{"formula": "SnIn2SrO6", "sg": "No. 148", "case": "(11-20) surface plane, d_slab = 8.3 Å", "xc": "r2SCAN+rVV10", "ionization energy [eV]": 6.70}
{"formula": "MgC2", "sg": "P42/mnm", "case": "Co substituting for Mg, 1 in 16", "xc": "PET-OMat-S (machine-learned potential)", "energy of substitution [eV]": 2.62}
{"formula": "FeMo3Ta2", "sg": "No. 166", "xc": "DFT-PBEsol", "DOS near E_F (about ±0.4 eV) [states/eV per atom]": 1.083, "spin polarization near the Fermi level [%]": 5.03, "highest spin moment of any atom [Bohr magnetons]": 1.598}
{"formula": "SnCdO3", "sg": "No. 161", "case": "(11-20) surface plane, d_slab = 11.1 Å", "xc": "GAM", "ionization energy [eV]": 6.35}